[r2SCAN+U] V4SrO9 [P4/n, tetragonal]: elastic stiffness C16 = -24.3 GPa
[r²SCAN] NiSbS [P21/c, monoclinic]: electric field gradient (EFG) V_zz at nickel nuclei = 2.32 ×10²¹ V/m², Ni quadrupolar asymmetry parameter η_Q = 0.53, Ni quadrupolar coupling constant C_Q (absolute value) = 9.08 MHz, highest-frequency Ni NQR line = 4.75 MHz, electric field gradient (EFG) V_zz at antimony nuclei = 28.8 ×10²¹ V/m², Sb quadrupolar asymmetry parameter η_Q = 0.36
[r²SCAN] La2PtCu [P21/m]: mean atoms-in-molecules (AIM) charge on La = 1.36 e, mean atoms-in-molecules (AIM) charge on Pt = -1.80 e, mean atoms-in-molecules (AIM) charge on Cu = -0.92 e
[r²SCAN] TiCs2O2S [Cmcm, orthorhombic]: hole effective mass along the b axis = 0.96 m_e, hole effective mass along the c axis = 1.4 m_e, hole effective mass along a = 4.4 m_e
[r²SCAN] BiSmNa2S4 [P2/m, monoclinic]: cell volume per atom = 23.8 A^3/atom
[r2SCAN+U+rVV10] PbFe(TeO3)2 [C2/c]: NN Te–O separation = 1.87 Å, NN Fe–O separation = 1.95 Å, NN Pb–O separation = 2.55 Å
[r²SCAN] Ga2SrS4 [I422, tetragonal]: shear modulus = 24.4 GPa, Young modulus = 60.5 GPa, Poisson's coefficient ν = 0.24, density ρ = 3.54 g/cm3, bulk modulus B = 37.3 GPa, universal anisotropic index = 0.58
[r2SCAN+rVV10] ordered Cs1.5Rb0.5AgSb [Pm, monoclinic]: E_above_hull = 4 meV atom⁻¹, cohesive energy E_c = 2.38 eV atom⁻¹, density ρ = 4.91 g/cm3, formation enthalpy with spin-orbit coupling = -0.492 eV atom⁻¹